PBE+D3(BJ) run on Hf2SSe2Te (P3m1), at 1 GPa finished: near-Fermi-level density of states (DOS, window half-width ≈ 0.2 eV) = 0.205 states/eV per atom